Simulation summary

Within r²SCAN+rVV10, lead replacing titanium (Pb_{Ti}) in CaTiF5 (C2/c, No. 15) (x_Pb = 25%) is found to have a net spin moment of the cell of 2 μB and a largest spin moment on one atom of 0.654 μB.

Within DFT-LDA, a neutral In-on-Te antisite in InGa3TeSe3 (P3m1) (32-atom cell) (remark: doubtful: the moment doesn't fit the electron count, so bands are partly filled on this k-mesh) is found to have a net spin moment of the cell of 0.556 μB and a largest spin moment on one atom of 0.198 μB.

Within DFT-LDA, Zn substituting for Al in low-cristobalite AlPO4 (C2221) (1 in 4) is found to have a net spin moment of the cell of 0.996 μB and a largest spin moment on one atom of 0.122 μB.

Within HSE03, Sr substituting for Rb (next to 3 Bi and 6 K) in Rb2K4SbBi (P-6m2) (12.5% Sr) (remark: doubtful) is found to have a net spin moment of the cell of 0.990 μB.